Simulation summary

| Compound | Space group | Theory | Remark | E_f [eV/atom] | lab value |
|---|---|---|---|---|---|
| tetragonal Pt2Co3Mn3 | P-4m2 | PET-OMat-S (machine-learned potential) | - | -0.09 | - |
| tetragonal OsCoLiO4 | P4_122 | PBE+U | - | -1.60 | - |
| trigonal AlGaN2 | P3m1 | PBE | - | -0.92 | - |
| wurtzite CdSe | P6_3mc | SevenNet-0 (machine-learned potential) | doubtful: it includes the strain energy of another functional's geometry | -0.62 | formation enthalpy -144.8 kJ/mol |
| monoclinic AgNi5Na7O10 | Cm | PBE+U | - | -1.24 | - |
| YCr2B6 | Immm | MS2 | doubtful: it includes the strain energy of another functional's geometry | -0.48 | - |
| YGa2AlN4 | Pm | PET-OMAD-S+D3(BJ) (machine-learned potential) | - | -1.03 | - |
| pyrite CoS2 | - | SevenNet-0 (machine-learned potential) | - | -0.35 | formation enthalpy -32.1 kcal/mol (cattierite, 298 K) |
| Zn6GaAl3O12 | Cm | MACE-MPA-0 (machine-learned potential) | - | -2.09 | - |
| trigonal Sn2Si4C3Ge3 | P3m1 | optB88-vdW | - | 0.19 | - |
| tetragonal Re5As4 | I4/m | LDA | doubtful: it includes the strain energy of another functional's geometry | 0.13 | - |
| GaAl5P2Sb4 | Cm | PBEsol | - | -0.19 | - |
| orthorhombic Cr2LuLiO6 | Pmn2_1 | PBE+U | - | -2.57 | - |
| ScYAl2O6 | P-3m1 | MACE-MPA-0+D3(BJ) (machine-learned potential) | - | -3.46 | - |
| rhombohedral Ta3RuO8 | R-3 | r2SCAN | - | -2.43 | - |
| orthorhombic Ag2AuRu | Pmm2 | PBE | - | 0.34 | - |